thermal ALD of RuAl on Al-terminated RuAl(100) from Ru(tmm)(CO)3, then Al(C2H5)3, doses: 10 Pa for 2 s then 100 Pa for 10 s, with 5 s purges, tmm: trimethylenemethane; a mean-field microkinetic model on r2SCAN+rVV10//rev-vdW-DF2 (worse than guessing on published processes) (remark: this model missed its lab check; growth from the precursor alone may be false; the model has no sink for the precursor's carbon, so any that stays limits growth; no growth of RuAl, with solid C favoured; that may be false, as this functional puts deposition too far uphill); net Al GPC at 100 °C: 0.00 atoms/nm²; net Ru GPC at 100 °C: 0.00 atoms/nm²
Ti(N(CH3)2)4/purge/AlI3/purge/H2/purge thermal ALD process for Al3Ti on Al3Ti(110) (Al termination), doses: 10 Pa for 2 s then 100 Pa for 10 s then 100 Pa for 10 s, with 5 s purges; a mean-field microkinetic model on r2SCAN+rVV10//rev-vdW-DF2 (worse than guessing on published processes) (remark: this model missed its lab check; the model has no sink for the precursor's carbon, so any that stays limits growth; saturation is unsure, as dense layers rebuild the surface; etching, with solid AlN favoured; that may be false, as this functional puts deposition too far uphill; not yet steady); net Al GPC at 400 °C: -0.62 atoms/nm²; net Ti GPC at 400 °C: -0.21 atoms/nm²
three-step thermal ALD of IrAl with Ir(CH2CHCH2)(CO)3, AlCl3 and H2 pulses, in that order, on IrAl(110) with mixed Al–Ir termination, doses: 10 Pa for 2 s then 100 Pa for 10 s then 100 Pa for 10 s, with 5 s purges; a mean-field microkinetic model on r2SCAN+rVV10//rev-vdW-DF2 (worse than guessing on published processes) (remark: this model missed its lab check; growth from the precursor alone may be false; the model has no sink for the precursor's carbon, so any that stays limits growth; self-limited growth, off the film's composition); net Al GPC at 200 °C: 0.00 atoms/nm²; net Ir GPC at 200 °C: 4.8 atoms/nm²; net Al GPC at 300 °C: 0.31 atoms/nm²; net Ir GPC at 300 °C: 6.1 atoms/nm²; net Al GPC at 400 °C: 1.4 atoms/nm²; net Ir GPC at 400 °C: 15 atoms/nm²
three-step thermal ALD of RhAl with RhF6, AlI3 and H2 pulses, in that order, on RhAl(110) with mixed Al–Rh termination, doses: 10 Pa for 2 s then 100 Pa for 10 s then 100 Pa for 10 s, with 5 s purges; a mean-field microkinetic model on RPBE//rev-vdW-DF2 (worse than guessing on published processes) (remark: this model missed its lab check; saturation is unsure, as dense layers rebuild the surface; self-limited growth; the amount may depend on the film's assumed reach); net Al GPC at 400 °C: 2.6 atoms/nm²; net Rh GPC at 400 °C: 2.6 atoms/nm²
three-step thermal ALD of NiAl with NiCl2, Al(CH3)2Cl and H2 pulses, in that order, on NiAl(110) with mixed Al–Ni termination, doses: 10 Pa for 2 s then 100 Pa for 10 s then 100 Pa for 10 s, with 5 s purges; a mean-field microkinetic model on rev-vdW-DF2 (worse than guessing on published processes) (remark: this model missed its lab check; growth from the precursor alone may be false; self-limited growth, off the film's composition; the amount may depend on the film's assumed reach); net Al GPC at 300 °C: 2.3 atoms/nm²; net Ni GPC at 300 °C: 4.6 atoms/nm²
thermal ALD of CoAl on Al/Co-terminated CoAl(110) from CoCp2, then AlH3(N(CH3)3), doses: 10 Pa for 2 s then 100 Pa for 10 s, with 5 s purges; a mean-field microkinetic model on rev-vdW-DF2 (worse than guessing on published processes) (remark: this model missed its lab check; the model has no sink for the precursor's carbon, so any that stays limits growth; the cycles deposit an excess of the co-reactant's metal, with solid AlN favoured; the co-reactant alone keeps depositing its own metal); net Al GPC at 100 °C: 1.1e+06 atoms/nm²; net Co GPC at 100 °C: 0.00 atoms/nm²; net Al GPC at 200 °C: 83000 atoms/nm²; net Co GPC at 200 °C: 0.00 atoms/nm²; net Al GPC at 300 °C: 2e+06 atoms/nm²; net Co GPC at 300 °C: 0.00 atoms/nm²